Computed values

1. HfCrSi [Pnma], (010) surface, 3.4 Å film: r²SCAN+rVV10 (remark: doubtful: it includes the strain energy of another functional's geometry) surface energy σ 2.67 J m-2
2. MnZnFe4O8 [F-43m], neutral O vacancy (next to 3 Fe and 1 Mn), 28-atom cell: PBEsol average outward relaxation of the first-neighbor shell around the defect -0.185 Å, greatest distance moved by any host atom 0.441 Å
3. delafossite CuInO₂, copper-site bismuth, 1 out of 7: HSE06 calculated largest Eg near the Fermi energy 0.482 eV, calculated ε(lowest unoccupied) − ε(highest occupied) 0.430 eV, total magnetization of the cell 1.999 μB, max. atomic spin moment ms 0.566 μB
4. intermetallic CaRhSn₂, (001) slab, approx. thickness 15 Å, In instead of the outermost Sn: rVV10 (remark: doubtful) density of states N(E) averaged over approximately EF ± 0.2 eV 0.515 states/eV per atom
5. Na₃TeH [No. 194], tellurium-site arsenic, 1 out of 6: PBEsol+D3(BJ) total magnetization of the cell 0.999 μB, max. atomic spin moment ms 0.287 μB
6. Sr₂SiO₄ [No. 70], (010) surface plane, slab thickness = 7.6 Å: HSE06 surface energy σ 1.15 J m-2
7. potassium platinum bromide K₂PtBr₄ [No. 123], bromine-site sulfur, 1 out of 16: BLYP total magnetization of the cell 1 μB, max. atomic spin moment ms 0.549 μB
8. In₂Al₂Se₃S [No. 8]: r2SCAN volume 28.5 Å3/atom
9. orthorhombic AgCNS, silver-site selenium, 1 out of 8: AM05 total magnetization of the cell 0.967 μB, max. atomic spin moment ms 0.363 μB
10. LaAlWO6 [P312], (11-20) surface, 7.6 Å film: HSE06 E_vac − E_CBM 3.33 eV
11. intermetallic MgZr₆Bi₂ [No. 189], (101̄0) surface plane, slab thickness = 6.7 Å: r²SCAN+SOC (remark: doubtful: it includes the strain energy of another functional's geometry) surface energy σ 1.42 J m-2
12. Zn₃Se₂Te [No. 119], (100) surface plane, slab thickness = 6.1 Å: N12 valence band maximum below the vacuum level 5.14 eV
13. intermetallic HfRh₂Ga [No. 139], rhodium-site ruthenium, 1 out of 16: HSE06 substitutional energy 0.50 eV
14. Mg₂SiO₄ [No. 36], silicon-site tellurium, 1 out of 10: HSE06 calculated largest Eg near the Fermi energy 4.849 eV, calculated ε(lowest unoccupied) − ε(highest occupied) 4.849 eV; vs experimental value: undoped Mg2SiO4 (forsterite, Pnma): band gap 8.4 eV (single crystal)
15. Ba₄BiTeO [No. 63], neutral vacant barium site (13-fold site), 28-atom supercell: r2SCAN greatest distance moved by any host atom 0.211 Å
16. intermetallic ScRhPtSn [No. 119], rhodium-site iron, 1 out of 8: r2SCAN density of states N(E) averaged over approximately EF ± 0.4 eV 0.417 states/eV per atom